Simulation summary

ZnSiN2 [R3m] | DFT (LDA) | conduction-band effective mass: 0.44 mₑ
ScAgSe2 [P3m1] | DFT (LDA) | conduction-band effective mass: 0.72 mₑ
HfSiC2 [P63mc] | DFT-PBEsol | conduction-band effective mass: 0.31 mₑ
Li4AuNI2 [Immm] | PBEsol+U (remark: doubtful) | conduction-band effective mass: 0.26 mₑ
NaCaLaH₆ [P3] | DFT-r2SCAN (remark: doubtful) | conduction-band effective mass: 1.29 mₑ
MgGa₄P₄S [R3m] | DFT (LDA) | conduction-band effective mass: 0.15 mₑ
YScIn2N4 [C2/m] | DFT-r2SCAN | conduction-band effective mass: 0.22 mₑ
GeBiTe3 [R-3] | HSE06+D3(BJ) | conduction-band effective mass: 0.11 mₑ
Al₄SiGe₃P₄ [Cm] | AK13 (remark: doubtful) | conduction-band effective mass: 0.37 mₑ
NaInS₂ [P3̄m1] | DFT-PBEsol | conduction-band effective mass: 0.19 mₑ
Mg₂Zn₄Se₅Te [P3] | r2SCAN+SOC | conduction-band effective mass: 0.15 mₑ
Ba2SrBr6 [P-62m] | DFT-r2SCAN | conduction-band effective mass: 0.55 mₑ
SrMg₃S₄ [Cmmm] | DFT-r2SCAN | conduction-band effective mass: 0.35 mₑ
HfGe₅N₈ [I4̄] | DFT-PBEsol | conduction-band effective mass: 0.22 mₑ
Mg₃CdTe₃S [R3m] | vdW-DF3-opt2 | conduction-band effective mass: 0.17 mₑ
KRhS₂ [R3̄m] | DFT-r2SCAN (remark: doubtful: the gap is so narrow that the bands may be inverted) | conduction-band effective mass: 0.40 mₑ
In₂Ga₂AlP₅ [R3m] | AM05 | conduction-band effective mass: 0.11 mₑ
Ga₃BP₄ [Pmm2] | MGGAC | conduction-band effective mass: 0.46 mₑ
CuScSe2 [I-42d] | r2SCAN+SOC | conduction-band effective mass: 1.09 mₑ
Sc2GaAl2N5 [R-3m] | DFT-HSE06 | conduction-band effective mass: 0.43 mₑ
GaGeIO₆ [P312] | DFT-r2SCAN (remark: doubtful) | conduction-band effective mass: 0.85 mₑ
LiBeP [F-43m] | DFT (LDA) | conduction-band effective mass: 0.29 mₑ
NaLiNb₂S₄ [P3̄m1] | DFT (LDA) | conduction-band effective mass: 0.55 mₑ
Ga2AlSbAs2 [Cm] | DFT-HSE06 | conduction-band effective mass: 0.08 mₑ
RbCdLaF₆ [P312] | DFT-PBEsol | conduction-band effective mass: 0.66 mₑ
LuWN₃ [Ama2] | DFT-PBEsol | conduction-band effective mass: 0.99 mₑ
YHBr₂ [P6₃/mmc] | rSCAN | conduction-band effective mass: 1.04 mₑ
MgBeSn2P4 [I-4] | MS1 (remark: doubtful) | conduction-band effective mass: 0.27 mₑ
Na2ThP2 [P-3m1] | LDA+SOC | conduction-band effective mass: 0.56 mₑ
CsZn₂BO₃Cl₂ [R32] | DFT-PBEsol | conduction-band effective mass: 0.48 mₑ
MgCdPb₄S₂Se₄ [Cm] | DFT-r2SCAN (remark: doubtful: two programs disagree under PBEsol) | conduction-band effective mass: 0.26 mₑ
Al₂GaPO₇ [Cm] | r2SCAN+D4 | conduction-band effective mass: 0.44 mₑ